## diamond-cubic Ge(110), H-terminated 4.0 Å slab
RPBE results
surface energy referenced to the bulk and molecular H2: 0.329 J/m^2

## 2H-SiGe(11-20), H-terminated 5.9 Å slab
PET-OMAD-S (machine-learned potential) results
surface energy referenced to the bulk and molecular H2: 0.226 J/m^2

## beta-SiC(110), H-terminated 9.3 Å slab
r2SCAN+D4 results
remark: doubtful: it includes the strain energy of another functional's geometry
surface energy referenced to the bulk and molecular H2: 0.112 J/m^2

## diamond cubic Si (Fd-3m), (001) surface, 10.9 Å film, hydrogen-capped
DFT-PBE results
remark: doubtful: it includes the strain energy of another functional's geometry
surface energy referenced to the bulk and molecular H2: 0.416 J/m^2